{"compound": "gaseous MoMeF2", "system": "name: difluoro(methyl)molybdenum", "method": "CCSD(T)//ωB97X-D3(BJ)", "remark": "not checked against measurements", "vertical ionization energy [eV]": 8.85, "adiabatic ionization energy [eV]": 8.48, "vertical electron affinity [eV]": 0.78, "adiabatic electron affinity [eV]": 1.11, "anion vertical detachment energy [eV]": 1.91}